With PBE0-D3(BJ)/SMD//B3LYP-D4, we obtain for Ge–Te oxidation by H2O2(aq) in GeTe modeled as the GeH2(OH)-TeGeH3 cluster (multistep oxidation in 1 M etchant with 3 extra explicit solvent waters) (remark: this method missed its lab check; the change with temperature is unreliable; B3LYP-D4 and ωB97M-V disagree, so the saddle may be misplaced) a log10 k (Eyring, per bond, k in s⁻¹, 80 °C, 1 M etchant) of -2.4.
Calculations on the Hf(OH)3-NHHf(OH)3 + H3PO4 reaction in water (Hf–N cleavage, cluster model of an oxidized Hf nitride surface) (explicit solvation by 3 further H2O, 1 mol dm⁻³ etchant, mechanism in which the metal first coordinates the new ligand) with ωB97M-V/C-PCM//B3LYP-D4 (remark: this method missed its lab check; the change with temperature is unreliable; rough, as its top isn't a saddle; the metal has fewer neighbors than in many solids, so may react far more easily than its film; the metal may hold too few waters; ωB97M-V's barriers on metals are below measured ones; forms with a further bridge, which can be much lower, were left out) yield a log10 k (Eyring, per bond, k in s⁻¹, 80 °C, 1 M etchant) of 2.2 and a log10 k (Eyring, per bond, k in s⁻¹, 160 °C, 1 M etchant) of 4.2.
Calculations on the Ge(OH)3-NHGe(OH)3 + HCl reaction in water (Ge–N cleavage, cluster model of an oxidized Ge nitride surface) (1 M pre-complexed etchant, +3 explicit H2O, associative route) with ωB97M-V/C-PCM//B3LYP-D4 (remark: this method missed its lab check; the change with temperature is unreliable) yield a log10 of the Eyring rate constant per bond (s⁻¹) at 80 °C and 1 M preassociated etchant of 8.9.
With LC-ωPBE-D3(BJ)/SMD//B3LYP-D4, we obtain for Si–Si bond cleavage by water in the Si cluster model Si(SiH3)2(OH)-SiH3 in the aqueous phase (extra explicit H2O: 6, medium: pure water, mechanism: associative) (remark: this method missed its lab check; the change with temperature is unreliable) a lg(k/s⁻¹) per bond from Eyring theory in pure H2O at 80 °C of -4.2 and a lg(k/s⁻¹) per bond from Eyring theory in pure H2O at 160 °C of -3.0.
With PBE0-D3(BJ)/SMD//B3LYP-D4, we obtain for Si–Ge oxidation by H2O2(aq) in SiGe modeled as the Si(GeH3)2(OH)-GeH3 cluster (multistep oxidation in 1 M etchant with 3 extra explicit solvent waters) (remark: this method missed its lab check; the change with temperature is unreliable; ωB97M-V's barriers for Ge and SiGe are far above those from measured etch rates) a log10 k (Eyring, per bond, k in s⁻¹, 80 °C, 1 M etchant) of -0.6.
Calculations on the reaction of the SiO2 model cluster Si(OSiH3)2F-OSiH3 with two molecules of HF in water that breaks the Si–O bond (1 M pre-complexed etchant, +3 explicit H2O, associative route) with PBE0-D3(BJ)/SMD//B3LYP-D4 (remark: this method missed its lab check; the change with temperature is unreliable) yield a log10 of the Eyring rate constant per bond (s⁻¹) at 80 °C and 1 M preassociated etchant of 1.4.
With PBE0-D3(BJ)/SMD//B3LYP-D4, we obtain for the aqueous In(OH)F(H2O)-OIn(OH)2(H2O) + HF2⁻ reaction (In–O cleavage, In2O3 cluster model) (explicit solvation by 3 further H2O, 1 mol dm⁻³ etchant, mechanism in which the metal first coordinates the new ligand) (remark: this method missed its lab check; the change with temperature is unreliable; rough, as its top isn't a saddle; the metal has fewer neighbors than in many solids, so may react far more easily than its film; the metal may hold too few waters; ωB97M-V's barriers on metals are below measured ones; forms with a further bridge, which can be much lower, were left out) a log10 k (Eyring, per bond, k in s⁻¹, 80 °C, 1 M etchant) of 6.5.
Calculations on the aqueous cleavage of the Al-O bond of [Al(OH)3-OSi(OH)3]⁻ (a cluster model of a silicate of Al) by water (hydrolysis in pure water, 3 additional explicit water molecules) with LC-ωPBE-D3(BJ)/SMD//B3LYP-D4 (remark: this method missed its lab check; the change with temperature is unreliable; the metal has fewer neighbors than in many solids, so may react far more easily than its film; the metal may hold too few waters; ωB97M-V's barriers on metals are below measured ones; forms with a further bridge, which can be much lower, were left out) yield a lg(k/s⁻¹) per bond from Eyring theory in pure H2O at 80 °C of 1.2 and a lg(k/s⁻¹) per bond from Eyring theory in pure H2O at 160 °C of 1.4.